Calculated properties

We ran HSE06 hybrid DFT on NiCuAl2 (I-4m2, no. 119) and found that its elastic constant C44 is 79.52 GPa. When Pd3CuSn2 (P4/mmm, no. 123) is calculated with MACE-MPA-0 (machine-learned potential), the elastic constant C44 is 24.34 GPa and the Poisson's ratio (Hill average) is 0.405.